r²SCAN run on SrIn2GeO6 (space group Fdd2) finished: energy of formation = -2.16 eV per atom
r²SCAN run on Ti3MoMn4 (space group Im-3m) finished: volume = 13.1 Å³ per atom
AFQMC on cohesion (against r2SCAN) run on dicesium selenide (space group Fm-3m) finished: correction by AFQMC to the cohesive energy = 0.06 eV per atom
r²SCAN run on Hf3Si5 (space group Cmcm) finished: density = 8.56 g/cm³, energy above competing phases = 10 meV/atom, cohesive energy = 5.94 eV/atom, states at Fermi level = 0.26 per eV per atom
r²SCAN run on Al3NbO6 (space group Cmcm) finished: energy of formation = -3.06 eV per atom
r²SCAN run on WTc4 (space group I4/m) finished: volume = 14.7 Å³ per atom
r2SCAN+rVV10 run on ZrAu2AsP (space group P21/m) finished: volume = 17.8 Å³ per atom
r2SCAN+U run on NaCu3Mg2Ru2O12 (space group Pn-3) finished: bulk modulus = 176 GPa
r2SCAN+rVV10 run on TiSiOF6 (space group P21/c) finished: energy of formation = -3.48 eV per atom
HSE run on RbAu (space group Pm-3m) finished: computed least direct gap = 1.81 eV, computed band gap with spin-orbit coupling = 0.28 eV
PBEsol+DMFT at 600 K with a fixed double counting run on Na3Y2TiSe6 (space group P-3m1), double counting: fixed, bands: pbesol, kelvin: 600 finished: magnetic ions' share of the states at the poorer edge of the gap by DMFT, taken as 0 if there is no gap or a wide band sets it = 0.00 %
r2SCAN+rVV10 run on Y2SbTeCl (space group R3m) finished: energy of formation = -1.73 eV per atom
r2SCAN+D4 run on MoO2I2 (space group C2/c), (110) surface finished: surface energy = 0.20 J/m²
r2SCAN+U run on AuV3O6 (space group Pmn21) finished: energy of formation = -2.18 eV per atom
r2SCAN+DMFT at 600 K with a fixed double counting, paramagnetic run on FeNi2Ge3 (space group Pnma), double counting: fixed, bands: r2scan, kelvin: 600 finished: paramagnet's gap by DMFT = 0.0 eV, paramagnet's largest lasting local moment along one axis by DMFT = 1.03 μB, largest instantaneous local moment along one axis by DMFT = 1.93 μB
r2SCAN+rVV10 run on NiCu4P2 (space group Cmcm) finished: density = 7.03 g/cm³, energy above competing phases = 20 meV/atom, cohesive energy = 4.25 eV/atom, states at Fermi level = 0.42 per eV per atom
the RPA on the spins' coupling (on r2SCAN+U's orbitals) run on Ac2CuFeO6 (space group I4/m) finished: lead of parallel spins by the RPA = -508 meV per magnetic atom
r2SCAN+U run on Pr2Co2O7 (space group Fd-3m) (remark: 4f moments left out) finished: largest atomic moment = 1.32 μB, magnetisation = 0.00 T, lead of parallel spins over the best other order = -16 meV per magnetic atom
r2SCAN+U run on CrSi2O5 (space group C2/m) finished: largest atomic moment = 2.90 μB, magnetisation = 0.00 T, lead of parallel spins over the best other order = -311 meV per magnetic atom
r2SCAN+rVV10 run on YBiCoS5 (space group P-1) finished: net moment = 0.00 μB per atom
r²SCAN run on RbTlO2 (space group Fdd2) finished: volume = 19.2 Å³ per atom
r2SCAN+rVV10 run on MgAgGa3Sb4 (space group P-43m) finished: volume = 28.1 Å³ per atom
r2SCAN+U run on V4HO4(PO4) (space group P4/n) finished: net moment = 0.00 μB per atom
r²SCAN run on K2Na2VMo3O12 (space group P4mm), no spin finished: energy of formation = -2.26 eV per atom